Computed values

* Ba2Ag2SO3 [Fmmm, no. 69]: HSE06 (remark: doubtful: the cell and its end members may not have kept one structure) energy of mixing from BaAgO2 and BaAgS2 in the P4/mmm structure 129.8 meV/atom